Task: estimate the hybrid DFT (HSE06) result for a platinum dopant on a magnesium site in karrooite (magnesium dititanate) (Cmcm) (1/6 substitution).
Answer: calculated widest band gap in the vicinity of the Fermi level 2.795 eV and calculated HOMO-LUMO gap 2.795 eV
Experiment gives undoped MgTi2O5 (Cmcm) a band gap of 3.6 eV (298 K).

Q: What does hybrid DFT (HSE06) give for a neutral titanium-on-hafnium antisite defect in Ti₂HfSiO₈ (Cmm2) (48-atom host supercell)?
A: The calculated widest band gap in the vicinity of the Fermi level is 3.323 eV and the calculated HOMO-LUMO gap is 3.323 eV.